Computed values

low-density amorphous InGaZnO4 (4.75 g/cm³), O atom (bonded to 1 In and 2 Zn at 1.92 to 2.05 Å), defect-free, quenched sample 4; HSE06 on r²SCAN geometries (remark: such values missed their lab check; a learned potential made the glass); quadrupole coupling C_Q of ¹⁷O: 3.36 MHz